1. C₁₅H₂₂O (space group P2₁): r2SCAN+rVV10 me* along a 14 m_0, effective mass of electrons along the crystallographic b axis 35 m_0